HSE06-D3(BJ)//r2SCAN+rVV10 with a CCSD(T) cluster correction gives the reaction O-SiH2(NEt2)* + H → O-SiH2(NEtCHMe)* + H2 (hydrogen abstraction by a radical; following O-H* + SiH2(NEt2)2 → O-SiH2(NEt2)* + HNEt2; the grafted Si is bonded to one O of the surface) on (101) surface of α-cristobalite SiO2 with 4.9 Q³ silanols per nm² (simulation cell of area 1.63 nm²) (remark: not checked against measurements) an intrinsic activation energy (adsorbed state to transition state) of 0.16 eV, a ΔETS (vs. separated reactants) of 0.31 eV, a reverse barrier from the adsorbed products of 0.72 eV and an overall barrier height including desorption, max(Ej − Ei) over all states i and later states j of 0.31 eV.

RPBE//r2SCAN+rVV10 predicts that the reaction Si-H* + AlMe3 → Si-AlMe2* + CH4 (ligand exchange on a hydrogen-ended surface) on H-saturated Si(100)-(2×1) dimer surface, one H per dimer atom (surface supercell of 1.18 nm²) (remark: not checked against measurements) has a ΔE‡ (from the adsorbed state) of 0.99 eV, an energy of the transition state above the separated reactants of 1.22 eV, a reverse barrier from the adsorbed products of 1.44 eV and an energetic span δE, max(Ej − Ei) with state j after state i, desorption included of 1.22 eV.